First-principles data

InGaZnO4 in a low-density amorphous state at 5.24 g/cm³, O atom (bonded to 2 In, 1 Ga and 1 Zn; 3.88 Å from the defect) at interstitial H (charge -1; as H on metal; nearest metals Zn at 1.6 Å, Zn at 1.7 Å, Ga at 2.7 Å, Zn at 3.1 Å and In at 3.1 Å) by LAK on r2SCAN geometries (remark: such values missed their lab check; a learned potential made the glass; usually not the lowest form at this charge; the sign means little, as η is near 1) => ¹⁷O C_Q -2.69 MHz